Relaxed structures from a DFT study of Re on Al's site in Ga7AlAs8 (F-43m)

They can include metastable forms and reference structures, such as a clean host or a free molecule. Learned potentials proposed many of the starting structures, and made any amorphous part.

A periodic cell (Al3As32Ga28Re, charge +4), relaxed in r2SCAN with forces of up to 0.17 eV/Å left:
64
Lattice="0 11.3396 0 -11.3396 0 0 0 0 11.3396" pbc="T T T"
Ga 0 11.337 -0.001
As -7.09 1.422 1.42
As -1.41 1.416 1.408
As -9.913 4.246 1.421
As -4.259 4.248 1.392
As -7.088 7.078 1.394
As -1.423 7.103 1.419
As -9.92 9.927 1.408
As -4.234 9.913 1.418
Ga -8.508 0.009 2.808
Ga -2.819 0.019 2.818
Ga -11.329 2.83 2.808
Ga -5.619 2.805 2.8
Ga -2.764 5.595 2.763
Ga -8.529 5.715 2.801
Ga -11.315 8.517 2.818
Ga -5.741 8.574 2.763
As -9.915 1.423 4.236
As -1.421 9.914 4.233
As -4.261 1.403 4.261
As -1.391 4.248 4.256
As -7.054 4.279 4.281
As -4.35 6.984 4.349
As -9.931 7.074 4.261
As -7.09 9.945 4.256
Ga -2.797 2.806 5.616
Ga -8.529 8.537 5.619
Al -11.321 0.014 5.672
Ga -5.669 0.006 5.67
Ga -8.524 2.81 5.714
Re -5.693 5.645 5.689
Ga -11.329 5.668 5.67
Ga -2.765 8.572 5.741
As -4.282 4.281 7.05
As -7.099 1.389 7.097
As -1.421 1.421 7.088
As -9.946 4.236 7.096
As -7.054 7.053 7.053
As -1.394 7.08 7.088
As -9.915 9.914 7.089
As -4.256 9.944 7.09
Ga -2.809 0.009 8.508
Ga -11.338 2.818 8.517
Ga -5.713 2.809 8.523
Ga -8.526 5.62 8.525
Ga -2.798 5.714 8.528
Ga -11.327 8.526 8.508
Ga -5.62 8.537 8.529
Ga -8.518 11.338 8.518
As -9.932 1.405 9.929
As -4.237 1.423 9.916
As -7.097 4.237 9.944
As -1.421 4.247 9.914
As -9.914 7.098 9.915
As -4.263 7.072 9.928
As -7.089 9.914 9.914
As -1.408 9.928 9.918
Al -5.674 0.015 11.323
Ga -8.518 2.818 11.336
Ga -2.808 2.831 11.329
Al -11.322 5.662 11.324
Ga -5.67 5.667 11.329
Ga -8.506 8.526 11.329
Ga -2.819 8.517 11.311

A periodic cell (Al3As32Ga28Re, charge +2, atomic moments summing to 1.7 μB), relaxed in r2SCAN with forces of up to 0.11 eV/Å left:
64
Lattice="0 11.3396 0 -11.3396 0 0 0 0 11.3396" pbc="T T T"
Al -0.001 5.677 0
Ga -2.822 8.514 0.001
Al -5.66 11.335 0
As -7.088 1.422 1.413
As -1.413 1.415 1.412
As -9.915 4.249 1.414
As -4.247 4.253 1.396
As -7.084 7.089 1.396
As -1.426 7.091 1.426
As -9.921 9.924 1.412
As -4.245 9.911 1.425
Ga -8.507 0.008 2.82
Ga -11.329 2.829 2.821
Ga -5.615 2.812 2.803
Ga -2.813 5.622 2.812
Ga -8.522 5.719 2.803
Ga -5.712 8.522 2.812
Ga -0.002 8.514 2.822
Ga -2.823 11.334 2.822
As -9.918 1.418 4.246
As -4.249 1.4 4.248
As -1.396 4.253 4.247
As -9.936 7.086 4.247
As -7.083 9.939 4.245
As -1.426 9.91 4.245
As -7.066 4.269 4.25
As -4.319 7.016 4.319
Ga -2.804 2.813 5.613
Ga -8.523 8.531 5.613
Ga -5.668 0.002 5.667
Ga -8.522 2.813 5.7
Re -5.7 5.637 5.696
Ga -11.333 5.668 5.668
Ga -2.812 8.523 5.713
Al 0 11.335 5.66
As -7.085 1.405 7.085
As -1.414 1.422 7.086
As -9.931 4.25 7.084
As -4.253 4.271 7.062
As -7.064 7.083 7.064
As -1.396 7.089 7.084
As -9.913 9.921 7.087
As -4.247 9.939 7.083
Ga -8.508 0.002 8.507
Ga -2.821 0.009 8.506
Ga -11.334 2.829 8.508
Ga -5.701 2.814 8.521
Ga -8.522 5.634 8.521
Ga -2.804 5.72 8.522
Ga -11.328 8.515 8.507
Ga -5.614 8.531 8.523
As -9.924 1.412 9.923
As -4.247 1.419 9.917
As -1.415 4.248 9.914
As -7.085 4.25 9.931
As -9.917 7.089 9.916
As -4.248 7.086 9.935
As -7.087 9.92 9.912
As -1.413 9.924 9.92
Ga -8.509 2.829 11.333
Ga -2.821 2.829 11.329
Ga -5.668 5.668 11.333
Ga -8.507 8.515 11.328
Ga -11.338 11.338 11.337

A periodic cell (Al3As32Ga28Re), relaxed in r2SCAN with forces of up to 0.14 eV/Å left:
64
Lattice="0 11.3396 0 -11.3396 0 0 0 0 11.3396" pbc="T T T"
Al 0 5.677 0
Al -5.658 11.335 0
As -7.085 1.416 1.409
As -1.412 1.415 1.413
As -9.92 4.25 1.41
As -4.247 4.251 1.407
As -7.086 7.091 1.408
As -1.418 7.09 1.417
As -9.919 9.923 1.413
As -4.245 9.917 1.417
Ga -8.501 0.004 2.828
Ga -11.333 2.835 2.829
Ga -5.655 2.83 2.828
Ga -8.506 5.681 2.828
Ga -2.832 5.662 2.832
Ga -5.673 8.504 2.832
Ga -0.001 8.508 2.826
Ga -2.828 11.335 2.827
As -9.919 1.417 4.247
As -4.246 1.407 4.246
As -1.409 4.251 4.247
As -9.928 7.091 4.246
As -7.085 9.927 4.245
As -1.417 9.918 4.244
As -7.061 4.274 4.272
As -4.286 7.049 4.286
Ga -8.507 2.828 5.674
Ga -2.83 2.831 5.656
Ga -11.337 5.671 5.667
Re -5.683 5.652 5.676
Ga -8.504 8.506 5.656
Ga -2.832 8.505 5.672
Ga -5.666 11.338 5.666
Al 0 11.335 5.657
As -7.086 1.409 7.086
As -1.41 1.415 7.084
As -9.926 4.249 7.086
As -4.276 4.279 7.057
As -7.056 7.059 7.057
As -1.409 7.092 7.085
As -9.921 9.925 7.083
As -4.245 9.927 7.085
Ga -8.504 0 8.502
Ga -2.83 0.005 8.501
Ga -11.336 2.833 8.502
Ga -5.674 2.829 8.505
Ga -8.507 5.662 8.505
Ga -2.828 5.68 8.504
Ga -11.331 8.506 8.502
Ga -5.657 8.508 8.504
As -9.922 1.414 9.921
As -4.249 1.418 9.92
As -7.084 4.251 9.924
As -1.41 4.25 9.921
As -9.919 7.086 9.919
As -4.246 7.09 9.926
As -7.085 9.926 9.92
As -1.414 9.922 9.917
Ga -8.503 2.833 11.333
Ga -2.829 2.834 11.333
Ga -5.666 5.672 11.336
Ga -8.502 8.508 11.331
Ga -2.828 8.508 11.338
Ga -11.337 11.337 11.335

A periodic cell (Al3As32Ga28Re, atomic moments summing to 1.6 μB), relaxed in r2SCAN with forces of up to 0.13 eV/Å left:
64
Lattice="0 11.3396 0 -11.3396 0 0 0 0 11.3396" pbc="T T T"
Ga -8.506 2.835 0.002
Ga 0 11.337 -0.001
As -7.086 1.419 1.419
As -1.416 1.419 1.413
As -9.92 4.253 1.42
As -4.242 4.259 1.409
As -7.085 7.085 1.416
As -1.404 7.094 1.401
As -9.914 9.924 1.413
As -4.242 9.927 1.409
Ga -8.504 0.001 2.836
Ga -2.829 0.001 2.826
Ga -11.336 2.83 2.832
Ga -5.643 2.837 2.83
Ga -8.494 5.672 2.846
Ga -2.806 5.67 2.813
Ga -5.672 8.522 2.813
Ga -0.001 8.514 2.821
As -9.931 1.407 4.246
As -1.414 4.248 4.25
As -9.933 7.09 4.244
As -4.221 7.104 4.229
As -1.406 9.934 4.241
As -4.247 1.41 4.25
As -7.064 4.251 4.32
As -7.084 9.919 4.251
Re -5.658 5.714 5.622
Ga -5.67 0.001 5.667
Ga -8.519 2.813 5.678
Ga -2.845 2.844 5.668
Ga -11.338 5.668 5.668
Ga -8.495 8.489 5.662
Ga -2.808 8.521 5.666
Al -11.337 11.336 5.659
As -4.331 4.284 7.05
As -7.088 1.408 7.09
As -1.414 1.417 7.083
As -9.928 4.246 7.088
As -7.065 7.014 7.084
As -1.415 7.085 7.087
As -9.919 9.915 7.083
As -4.243 9.925 7.076
Ga -2.832 0.004 8.503
Ga -11.337 2.83 8.505
Ga -5.676 2.823 8.511
Ga -8.52 5.657 8.522
Ga -2.845 5.666 8.491
Ga -11.337 8.503 8.505
Ga -5.643 8.504 8.5
Ga -8.507 11.335 8.501
As -9.922 1.411 9.925
As -4.248 1.41 9.924
As -7.089 4.244 9.925
As -1.414 4.252 9.917
As -9.931 7.09 9.928
As -4.247 7.083 9.927
As -7.088 9.915 9.915
As -1.416 9.923 9.916
Ga -2.831 2.832 11.331
Al -11.337 5.675 11.337
Ga -5.671 5.667 11.335
Ga -8.505 8.5 11.335
Ga -2.828 8.51 11.335
Al -5.658 11.336 11.337

A periodic cell (Al3As32Ga28Re, charge -2), relaxed in r2SCAN with forces of up to 0.10 eV/Å left:
64
Lattice="0 11.3396 0 -11.3396 0 0 0 0 11.3396" pbc="T T T"
Ga -8.499 2.836 0.006
Ga -2.836 2.83 0.004
Ga -8.507 8.499 0.003
Ga -2.838 8.498 0.002
As -7.079 1.411 1.417
As -1.42 1.412 1.419
As -4.26 4.238 1.425
As -9.924 4.257 1.417
As -7.098 7.077 1.425
As -1.399 7.087 1.398
As -9.924 9.917 1.42
As -4.249 9.937 1.398
Ga -0.005 2.83 2.836
Ga -2.812 5.656 2.81
Ga -5.678 8.523 2.809
Ga -0.002 8.498 2.837
Ga -8.507 11.332 2.837
Ga -2.837 11.333 2.837
Ga -5.706 2.859 2.888
Ga -8.475 5.629 2.887
As -4.151 7.183 4.147
As -9.928 1.41 4.233
As -1.398 9.937 4.248
As -4.25 1.409 4.25
As -1.428 4.238 4.26
As -9.925 7.086 4.251
As -7.096 9.909 4.257
As -7.013 4.323 4.401
Re -5.544 5.79 5.542
Ga -8.497 2.84 5.646
Al -11.329 0.006 5.655
Ga -2.89 2.861 5.708
Ga 0.001 5.663 5.672
Ga -8.472 8.447 5.707
Ga -2.812 8.523 5.674
Ga -5.673 11.337 5.672
As -4.405 4.323 7.015
As -7.012 6.93 7.015
As -7.091 1.419 7.091
As -1.417 1.411 7.078
As -9.917 4.245 7.091
As -1.427 7.077 7.095
As -9.924 9.918 7.078
As -4.258 9.91 7.095
Ga -5.647 2.837 8.498
Ga -0.007 2.836 8.499
Ga -2.888 5.629 8.475
Ga -8.499 5.689 8.498
Ga -5.706 8.449 8.473
Ga -0.004 8.499 8.505
Ga -8.5 11.329 8.499
Ga -2.837 11.332 8.505
As -9.919 1.417 9.919
As -4.234 1.408 9.928
As -7.091 4.245 9.916
As -1.417 4.257 9.924
As -9.929 7.101 9.928
As -4.251 7.086 9.924
As -7.079 9.918 9.924
As -1.421 9.916 9.923
Ga -11.337 -0.001 11.336
Al -5.655 0.005 11.329
Al -11.33 5.68 11.33
Ga -5.673 5.664 11.337

A periodic cell (Al3As32Ga28Re, charge -1, atomic moments summing to 0.7 μB), relaxed in r2SCAN with forces of up to 0.13 eV/Å left:
64
Lattice="0 11.3396 0 -11.3396 0 0 0 0 11.3396" pbc="T T T"
Ga -8.501 2.835 0.002
Ga -5.672 5.664 0
As -7.08 1.413 1.414
As -1.415 1.413 1.415
As -4.247 4.248 1.417
As -9.922 4.256 1.414
As -7.088 7.089 1.417
As -1.405 7.094 1.405
As -9.923 9.921 1.415
As -4.241 9.931 1.405
Ga -8.505 -0.001 2.832
Ga -2.834 0 2.833
Ga -11.337 2.831 2.831
Ga -2.82 5.675 2.819
Ga -11.337 8.503 2.833
Ga -5.661 8.516 2.819
Ga -5.677 2.846 2.853
Ga -8.489 5.659 2.854
As -9.928 1.409 4.243
As -1.418 4.248 4.247
As -9.927 7.083 4.25
As -4.227 7.109 4.226
As -7.088 9.918 4.247
As -1.406 9.93 4.241
As -4.252 1.409 4.251
As -7.048 4.288 4.334
Re -5.627 5.708 5.627
Ga -8.506 2.831 5.661
Ga -2.855 2.846 5.676
Ga 0 5.664 5.67
Ga -8.489 8.478 5.675
Ga -2.82 8.515 5.66
Al -11.336 11.338 5.656
Ga -5.672 11.336 5.67
As -4.335 4.287 7.048
As -7.048 7 7.048
As -7.09 1.416 7.09
As -1.414 1.413 7.08
As -9.921 4.246 7.09
As -1.417 7.088 7.087
As -9.921 9.92 7.079
As -4.248 9.919 7.087
Ga -2.832 -0.001 8.504
Ga -5.662 2.83 8.506
Ga -0.003 2.835 8.5
Ga -8.506 5.675 8.505
Ga -2.855 5.66 8.489
Ga -11.337 8.504 8.503
Ga -5.675 8.479 8.488
Ga -8.501 11.333 8.5
As -9.917 1.419 9.916
As -4.243 1.409 9.927
As -7.09 4.246 9.92
As -1.415 4.256 9.921
As -9.927 7.093 9.927
As -4.251 7.084 9.927
As -7.08 9.919 9.92
As -1.415 9.92 9.923
Ga -11.333 0.003 11.333
Ga -2.832 2.832 11.337
Al -11.337 5.679 11.335
Ga -8.505 8.504 11.336
Ga -2.833 8.503 11.336
Al -5.656 11.337 11.335

A periodic cell (Al3As32Ga28Re, charge +1, atomic moments summing to 0.9 μB), relaxed in r2SCAN with forces of up to 0.13 eV/Å left:
64
Lattice="0 11.3396 0 -11.3396 0 0 0 0 11.3396" pbc="T T T"
Al -0.002 5.678 0.001
Ga -2.826 8.51 -0.001
As -7.088 1.421 1.413
As -1.415 1.416 1.411
As -9.921 4.251 1.413
As -4.242 4.253 1.401
As -7.084 7.088 1.407
As -1.421 7.09 1.418
As -9.917 9.924 1.412
As -4.244 9.914 1.422
Ga -8.503 0.006 2.827
Ga -11.332 2.83 2.825
Ga -5.626 2.82 2.812
Ga -2.825 5.649 2.823
Ga -8.512 5.693 2.82
Ga -5.69 8.512 2.824
Ga -0.004 8.514 2.821
Ga -2.826 11.337 2.825
As -9.922 1.415 4.248
As -4.247 1.405 4.249
As -1.405 4.25 4.245
As -9.933 7.09 4.244
As -7.084 9.93 4.247
As -1.422 9.917 4.245
As -7.065 4.262 4.266
As -4.288 7.029 4.306
Ga -2.816 2.822 5.638
Ga -8.511 8.515 5.639
Ga -5.667 0 5.666
Ga -8.518 2.818 5.686
Ga -11.338 5.671 5.665
Re -5.7 5.651 5.683
Ga -2.825 8.513 5.688
Al -0.001 11.332 5.658
As -4.254 4.284 7.05
As -7.086 1.407 7.083
As -1.408 1.419 7.085
As -9.93 4.252 7.083
As -7.064 7.067 7.072
As -1.407 7.089 7.085
As -9.919 9.921 7.085
As -4.243 9.935 7.082
Ga -8.507 0 8.502
Ga -2.825 0.009 8.501
Ga -11.331 2.83 8.505
Ga -5.691 2.828 8.507
Ga -8.518 5.649 8.517
Ga -2.817 5.694 8.514
Ga -11.333 8.51 8.505
Ga -5.626 8.522 8.515
As -9.921 1.411 9.923
As -4.249 1.423 9.912
As -1.408 4.25 9.917
As -7.086 4.252 9.928
As -9.922 7.088 9.92
As -4.247 7.086 9.931
As -7.089 9.92 9.913
As -1.415 9.925 9.919
Ga -8.507 2.833 11.335
Ga -2.825 2.833 11.327
Ga -5.667 5.669 11.337
Ga -8.503 8.507 11.331
Ga -11.338 11.338 11.337
Al -5.659 11.336 11.337

A periodic cell (Al3As32Ga28Re, charge +1, atomic moments summing to 2.4 μB), relaxed in r2SCAN with forces of up to 0.11 eV/Å left:
64
Lattice="0 11.3396 0 -11.3396 0 0 0 0 11.3396" pbc="T T T"
Ga -8.507 2.828 0.001
Ga 0.001 11.337 -0.001
As -7.086 1.42 1.42
As -1.412 1.42 1.412
As -9.916 4.248 1.42
As -4.245 4.257 1.408
As -7.08 7.09 1.408
As -1.405 7.098 1.404
As -9.916 9.924 1.412
As -4.239 9.931 1.405
Ga -8.507 0.004 2.831
Ga -2.821 0 2.821
Ga -11.333 2.829 2.831
Ga -5.635 2.831 2.825
Ga -8.506 5.7 2.825
Ga -2.801 5.662 2.799
Ga -11.336 8.515 2.821
Ga -5.675 8.534 2.8
As -9.928 1.408 4.247
As -4.25 1.402 4.248
As -1.409 4.258 4.244
As -9.933 7.086 4.249
As -4.239 7.096 4.236
As -7.078 9.927 4.244
As -1.407 9.929 4.239
As -7.082 4.253 4.306
Ga -2.826 2.831 5.633
Re -5.649 5.687 5.649
Ga -8.506 8.511 5.634
Ga -5.671 -0.001 5.67
Ga -8.529 2.806 5.692
Ga -11.337 5.665 5.67
Ga -2.802 8.532 5.676
Al -11.338 11.336 5.66
As -7.09 1.403 7.09
As -1.422 1.42 7.086
As -9.932 4.245 7.09
As -4.308 4.253 7.082
As -7.082 7.029 7.082
As -1.409 7.09 7.079
As -9.916 9.914 7.087
As -4.245 9.927 7.078
Ga -2.832 0.003 8.506
Ga -5.692 2.805 8.529
Ga -0.001 2.827 8.507
Ga -8.529 5.643 8.528
Ga -2.825 5.7 8.506
Ga -11.333 8.505 8.507
Ga -5.635 8.511 8.506
Ga -8.509 11.335 8.507
As -9.926 1.411 9.925
As -4.247 1.408 9.928
As -7.09 4.244 9.932
As -1.421 4.248 9.915
As -9.927 7.088 9.926
As -4.249 7.086 9.933
As -7.089 9.915 9.915
As -1.413 9.924 9.915
Ga -2.831 2.829 11.333
Al -11.338 5.675 11.337
Ga -5.671 5.665 11.336
Ga -8.508 8.505 11.332
Ga -2.822 8.515 11.336
Al -5.661 11.337 11.337

A periodic cell (Al3As32Ga28Re, charge +3, atomic moments summing to 1 μB), relaxed in r2SCAN:
64
Lattice="0 11.3396 0 -11.3396 0 0 0 0 11.3396" pbc="T T T"
As -7.082 1.424 1.406
As -1.408 1.413 1.407
As -9.908 4.249 1.404
As -4.241 4.249 1.387
As -7.084 7.089 1.391
As -1.416 7.091 1.413
As -9.919 9.925 1.406
As -4.238 9.916 1.412
Ga -8.5 0.013 2.811
Ga -2.82 0.011 2.821
Ga -11.317 2.832 2.809
Ga -5.615 2.817 2.793
Ga -2.785 5.625 2.797
Ga -8.514 5.709 2.796
Ga -11.321 8.512 2.819
Ga -5.709 8.551 2.794
As -9.909 1.421 4.234
As -4.254 1.404 4.241
As -1.384 4.248 4.237
As -7.053 4.275 4.247
As -9.926 7.075 4.239
As -7.082 9.945 4.238
As -1.416 9.913 4.227
As -4.319 7.008 4.304
Ga -2.793 2.812 5.601
Ga -8.521 8.536 5.601
Al -11.321 0.011 5.66
Ga -5.661 0.007 5.666
Ga -8.512 2.823 5.703
Re -5.688 5.644 5.688
Ga -11.327 5.675 5.664
Ga -2.777 8.556 5.723
As -7.088 1.399 7.083
As -1.417 1.421 7.08
As -9.932 4.247 7.082
As -4.253 4.269 7.051
As -7.061 7.078 7.054
As -1.393 7.086 7.08
As -9.911 9.913 7.08
As -4.246 9.94 7.078
Ga -8.505 0.002 8.505
Ga -2.813 0.008 8.502
Ga -11.331 2.83 8.505
Ga -5.69 2.817 8.516
Ga -8.517 5.647 8.517
Ga -2.8 5.71 8.515
Ga -11.326 8.522 8.504
Ga -5.614 8.531 8.518
As -9.923 1.409 9.914
As -4.239 1.418 9.909
As -7.085 4.248 9.922
As -1.412 4.249 9.907
As -9.915 7.093 9.909
As -4.244 7.082 9.924
As -7.084 9.916 9.907
As -1.409 9.925 9.916
Ga -11.333 0.002 11.332
Al -5.661 0.006 11.328
Ga -8.504 2.829 11.327
Ga -2.807 2.83 11.321
Al -11.328 5.672 11.33
Ga -5.657 5.679 11.33
Ga -8.504 8.524 11.323
Ga -2.814 8.517 11.336

A periodic cell (Al7As64Ga56Re, charge -2), relaxed in r2SCAN with forces of up to 0.16 eV/Å left:
128
Lattice="-11.3396 0 11.3396 0 11.3396 11.3396 -11.3396 11.3396 0" pbc="T T T"
As -1.424 1.41 1.422
As -4.256 4.248 1.413
As -7.093 7.088 1.415
As -9.925 9.922 1.417
Ga -11.339 14.165 2.827
As -4.258 1.406 4.252
As -7.089 4.25 4.255
As -1.412 4.25 4.254
As -9.932 7.088 4.252
As -4.251 7.087 4.25
As -12.764 9.916 4.264
As -7.088 9.929 4.256
As -9.914 12.766 4.261
Ga -2.837 2.829 5.666
Al -5.673 5.674 5.669
Ga -8.514 8.51 5.671
Al -11.345 11.349 5.655
As -7.091 1.405 7.084
As -9.933 4.249 7.087
As -4.26 4.251 7.084
As -12.773 7.1 7.08
As -7.093 7.087 7.09
As -1.414 7.087 7.088
As -15.596 9.905 7.085
As -9.933 9.934 7.082
As -4.257 9.927 7.087
As -12.759 12.752 7.087
As -7.092 12.784 7.08
As -9.921 15.591 7.09
Ga -5.678 2.829 8.506
Ga -8.516 5.667 8.512
Ga -2.835 5.669 8.506
Ga -11.35 8.503 8.493
Ga -5.674 8.511 8.512
Ga -14.191 11.329 8.493
Ga -2.831 11.341 8.512
Ga -8.497 11.353 8.49
Ga -11.338 14.179 8.498
Ga -5.659 14.173 8.525
Ga -14.126 5.694 8.561
As -9.917 1.411 9.918
As -7.089 4.252 9.928
As -15.6 7.099 9.919
As -9.934 7.09 9.924
As -4.256 7.087 9.926
As -18.422 9.914 9.919
As -12.765 9.922 9.922
As -7.088 9.936 9.926
As -1.416 9.918 9.925
As -4.253 12.741 9.933
As -15.596 12.752 9.923
As -9.923 12.756 9.921
As -12.756 15.591 9.926
As -7.095 15.595 9.918
As -9.915 18.417 9.912
As -12.729 4.243 9.956
Ga -11.341 0.004 11.339
Ga -8.516 2.828 11.344
Al -11.337 5.661 11.346
Ga -14.189 8.502 11.342
Ga -8.498 8.498 11.338
Ga -2.833 8.513 11.345
Al -17.026 11.345 11.336
Ga -11.342 11.336 11.342
Al -5.656 11.337 11.347
Ga -14.186 14.18 11.342
Ga -8.502 14.183 11.336
Ga -2.831 14.165 11.336
Al -11.342 17.02 11.334
Ga -5.68 5.679 11.36
As -9.955 4.234 12.73
As -4.25 9.925 12.749
As -7.092 12.75 12.75
As -12.757 7.089 12.754
As -7.097 7.095 12.772
As -15.6 9.935 12.755
As -9.925 9.918 12.758
As -18.425 12.761 12.764
As -12.764 12.756 12.759
As -15.591 15.593 12.758
As -9.935 15.592 12.752
As -12.764 18.417 12.759
Ga -8.526 5.639 14.148
Ga -14.17 5.665 14.17
Ga -17.012 8.51 14.172
Ga -11.341 8.497 14.188
Ga -19.852 11.349 14.172
Ga -8.5 11.334 14.183
Ga -14.191 11.353 14.189
Ga -17.053 14.232 14.199
Ga -11.355 14.185 14.182
Ga -5.673 14.165 14.171
Ga -8.514 17.007 14.172
Ga -14.233 17.052 14.211
Ga -16.976 19.818 14.194
Ga -11.355 19.852 14.171
Ga -14.173 22.667 14.168
As -9.904 7.091 15.583
As -12.757 9.933 15.595
As -7.096 9.897 15.579
As -15.602 12.785 15.59
As -9.934 12.753 15.588
As -12.775 15.601 15.586
As -18.39 15.743 15.615
As -15.754 18.316 15.691
Ga -14.17 8.51 17.01
Al -11.332 11.335 17.023
Ga -17.01 11.363 17.012
Ga -19.811 14.239 16.965
Ga -14.163 14.177 17.027
Ga -8.514 14.165 17.01
Ga -22.659 17.018 17.002
Ga -11.36 17.01 17.013
Ga -19.812 19.811 17.043
Ga -14.241 19.797 16.963
Ga -17.021 22.649 17.001
Re -16.904 16.835 17.116
As -18.32 18.318 18.284
As -9.927 9.916 18.427
As -12.75 12.74 18.428
As -15.476 15.564 18.556
Ga -19.801 17.044 19.792
Ga -17.052 19.799 19.792
Ga -22.673 19.853 19.849
Ga -19.854 22.663 19.847
Ga -11.349 14.166 19.853
Ga -17.01 17.01 22.668
Ga -19.852 19.851 22.669

A periodic cell (Al7As64Ga56Re, charge -1, atomic moments summing to 0.7 μB), relaxed in r2SCAN with forces of up to 0.12 eV/Å left:
128
Lattice="-11.3396 0 11.3396 0 11.3396 11.3396 -11.3396 11.3396 0" pbc="T T T"
Ga -2.832 2.834 0.003
Ga -11.338 11.338 0.002
As -1.418 1.412 1.419
As -4.257 4.252 1.418
As -7.091 7.086 1.418
As -9.92 9.921 1.42
Ga -2.834 5.666 2.836
Ga -11.344 8.509 2.834
Ga -5.672 8.505 2.836
As -4.252 1.412 4.253
As -1.416 4.25 4.255
As -7.087 4.253 4.256
As -9.925 7.087 4.252
As -4.254 7.084 4.254
As -12.755 9.923 4.256
As -7.088 9.924 4.255
As -9.921 12.759 4.253
Al -5.673 5.672 5.671
Ga -8.509 8.506 5.672
Ga -2.834 8.504 5.671
Al -11.342 11.346 5.668
Ga -14.175 14.171 5.672
As -7.088 1.412 7.087
As -9.926 4.253 7.084
As -4.256 4.253 7.084
As -12.76 7.089 7.092
As -7.09 7.086 7.087
As -1.417 7.085 7.089
As -15.593 9.913 7.088
As -9.924 9.931 7.084
As -4.257 9.922 7.085
As -12.757 12.755 7.09
As -7.084 12.773 7.087
As -9.921 15.594 7.09
Ga -11.338 2.832 8.508
Ga -14.144 5.668 8.539
Ga -8.508 5.668 8.506
Ga -11.339 8.506 8.499
Ga -5.672 8.505 8.507
Ga -14.182 11.334 8.498
Ga -8.501 11.349 8.499
Ga -2.834 11.339 8.505
Ga -17.01 14.171 8.505
Ga -11.338 14.177 8.501
Ga -14.173 17.004 8.507
As -9.921 1.41 9.921
As -12.735 4.242 9.945
As -7.087 4.251 9.923
As -15.588 7.089 9.924
As -9.926 7.086 9.922
As -4.25 7.087 9.922
As -18.423 9.921 9.924
As -12.761 9.921 9.92
As -7.085 9.93 9.921
As -1.415 9.922 9.922
As -15.592 12.754 9.922
As -9.928 12.755 9.924
As -4.248 12.751 9.929
As -12.753 15.589 9.926
As -7.091 15.593 9.924
As -9.921 18.424 9.921
Ga -8.51 2.832 11.34
Al -11.339 5.668 11.343
Ga -5.671 5.673 11.345
Ga -19.846 8.508 11.336
Ga -14.181 8.506 11.345
Ga -8.502 8.504 11.333
Ga -2.833 8.51 11.342
Al -17.014 11.345 11.339
Ga -11.343 11.335 11.342
Al -5.667 11.343 11.342
Ga -14.18 14.177 11.34
Ga -8.505 14.176 11.339
Al -11.342 17.012 11.339
As -9.942 4.243 12.737
As -12.76 7.086 12.757
As -7.094 7.09 12.752
As -15.599 9.929 12.759
As -9.922 9.919 12.759
As -4.254 9.924 12.752
As -18.428 12.76 12.759
As -12.76 12.757 12.757
As -7.09 12.756 12.757
As -15.59 15.593 12.755
As -9.928 15.591 12.753
As -12.759 18.425 12.759
Ga -8.531 5.667 14.147
Ga -11.338 2.833 14.171
Ga -11.346 8.504 14.18
Ga -19.845 11.344 14.175
Ga -14.183 11.347 14.182
Ga -8.501 11.336 14.18
Ga -17.025 14.2 14.183
Ga -11.344 14.178 14.178
Ga -5.671 14.171 14.177
Ga -14.199 17.028 14.193
Ga -8.509 17.005 14.174
Ga -16.998 19.83 14.182
Ga -14.173 22.671 14.172
As -9.925 7.089 15.587
As -12.76 9.928 15.598
As -7.09 9.914 15.59
As -15.595 12.772 15.597
As -9.925 12.755 15.592
As -12.761 15.594 15.59
As -18.429 15.67 15.588
As -15.674 18.373 15.651
Al -11.339 11.342 17.014
Ga -17.012 11.351 17.011
Ga -19.834 14.201 16.994
Ga -14.174 14.188 17.027
Ga -8.506 14.172 17.01
Re -16.988 16.925 17.027
Ga -22.672 17.011 17.01
Ga -11.35 17.012 17.011
Ga -19.83 19.824 17.021
Ga -14.195 19.824 16.993
Ga -17.011 22.667 17.009
As -18.359 18.366 18.347
As -9.925 9.922 18.423
As -12.755 12.753 18.43
As -15.565 15.623 18.466
Ga -11.335 8.508 19.844
Ga -19.822 17.027 19.822
Ga -17.025 19.822 19.826
Ga -19.847 22.67 19.845
Ga -16.996 14.183 19.854
Ga -17.01 17.011 22.674
